monoclinic HfO₂, C–C defect pair (C_O–C_O), lowest-energy configuration for each charge state / hybrid DFT (HSE06) (remark: its two charges lie on unlike sites or axes; not checked against measurements) / (+/0) defect level above the top of the valence band: 3.68 eV / ∂(ε(+1/0) − E_VBM)/∂P: 37 meV/GPa / pressure coefficient of E_C − ε(+1/0): -37 meV/GPa